With HSE06, we obtain for Ni on the Si site in non-crystalline Hf2Si2N2O5 (site average) (remark: this method missed its lab check in oxides; a learned potential made the glass; only 2 of 6 sites gave a value) an E_vert(+1→0) referenced to the valence band maximum of 2.40 eV, a vertical CTL (+1 → 0) depth from the CBM of 1.84 eV, an E_vert(0→+1) referenced to the valence band maximum of 0.31 eV, a vertical CTL (0 → +1) depth from the CBM of 3.93 eV, an E_vert(-2→-3) referenced to the valence band maximum of 5.00 eV and a vertical CTL (-2 → -3) depth from the CBM of -0.54 eV.
Calculations on S on O's site in amorphous HfO2 (mean over sites) with HSE06 (remark: this method missed its lab check; a learned potential made the glass; only 1 of 6 sites gave a value) yield an E_vert(0→-1) referenced to the valence band maximum of 5.46 eV and a vertical CTL (0 → -1) depth from the CBM of 0.26 eV.
Calculations on O vacancy in amorphous Si2N2O (mean over sites) with HSE06 (remark: this method missed its lab check in oxides; a learned potential made the glass; only 4 of 12 sites gave a value) yield an E_vert(0→-1) referenced to the valence band maximum of 4.86 eV and a vertical CTL (0 → -1) depth from the CBM of -0.26 eV.
With HSE06, we obtain for Al vacancy in amorphous HfAl2O5 (mean over sites) (remark: this method missed its lab check; a learned potential made the glass; only 1 of 6 sites gave a value) an E_vert(-1→-2) referenced to the valence band maximum of 6.07 eV and a vertical CTL (-1 → -2) depth from the CBM of -0.56 eV.